Simulation summary

crystal	system	functional	remark	harm. freq. [cm-1]
hydroxyl-covered (0001) face of alpha-Al2O3 with 15.3 bridged OH groups/nm²	gain peak (mostly the O-H stretch of hydrogen-bonded OH bonded to two Al) in the infrared difference spectrum (after less before, reacting groups only, field normal to the surface, 20 cm-1 line width) of the step O-H* + SiMe2(NMe2)2 → O-SiMe2(NMe2)* + HNMe2, 1.4 nm² per periodic cell	r2SCAN+rVV10	such values missed their lab check in r2SCAN+rVV10; the product may have lower forms	3152